First-principles data

1. Ag5 La1 Mg4 in P4/mmm, no. 123: r²SCAN average partial charge on lanthanum by Bader partitioning 1.06 e, average partial charge on magnesium by Bader partitioning 1.54 e, average partial charge on silver by Bader partitioning -1.45 e
2. Cu1 Ge1 Ta1 in Pnma, no. 62: r²SCAN average partial charge on tantalum by Bader partitioning 1.06 e, average partial charge on copper by Bader partitioning -0.26 e, average partial charge on germanium by Bader partitioning -0.80 e
3. Ta2Pd5Pt5 in C2/m: r²SCAN average partial charge on tantalum by Bader partitioning 1.81 e, average partial charge on palladium by Bader partitioning -0.16 e, average partial charge on platinum by Bader partitioning -0.56 e
4. Rb2V4O9 in P42/m: r2SCAN+U average partial charge on rubidium by Bader partitioning 0.90 e, average partial charge on vanadium by Bader partitioning 2.09 e, average partial charge on oxygen by Bader partitioning -1.13 e
5. Cd1 F3 H1 in P2_1/c, no. 14: r²SCAN average partial charge on cadmium by Bader partitioning 1.55 e, average partial charge on hydrogen by Bader partitioning 0.75 e, average partial charge on fluorine by Bader partitioning -0.77 e
6. C4 Rh1 Ti6 in Cmcm, no. 63: r²SCAN average partial charge on titanium by Bader partitioning 1.61 e, average partial charge on rhodium by Bader partitioning -1.92 e, average partial charge on carbon by Bader partitioning -1.93 e
7. Al1 Cr1 La2 S6 in P2_1/c, no. 14: r²SCAN average partial charge on lanthanum by Bader partitioning 1.96 e, average partial charge on aluminum by Bader partitioning 2.36 e, average partial charge on chromium by Bader partitioning 1.42 e, average partial charge on sulfur by Bader partitioning -1.28 e
8. YNbNi2Sn2 in Pmn21: r²SCAN average partial charge on yttrium by Bader partitioning 1.61 e, average partial charge on niobium by Bader partitioning 1.16 e, average partial charge on nickel by Bader partitioning -1.00 e, average partial charge on tin by Bader partitioning -0.38 e
9. Ca6 Se8 Y1 in Fm-3m, no. 225: r2SCAN+rVV10 average partial charge on calcium by Bader partitioning 1.50 e, average partial charge on yttrium by Bader partitioning 1.93 e, average partial charge on selenium by Bader partitioning -1.36 e
10. Pt2 Y5 in C2/c, no. 15: r²SCAN average partial charge on yttrium by Bader partitioning 1.25 e, average partial charge on platinum by Bader partitioning -3.13 e
11. BaCo6Ga12 in R-3m: r²SCAN average partial charge on barium by Bader partitioning 1.24 e, average partial charge on cobalt by Bader partitioning -0.47 e, average partial charge on gallium by Bader partitioning 0.13 e
12. inverse spinel copper(II) gallate in Imma, no. 74: r²SCAN average partial charge on copper by Bader partitioning 1.22 e, average partial charge on gallium by Bader partitioning 1.97 e, average partial charge on oxygen by Bader partitioning -1.29 e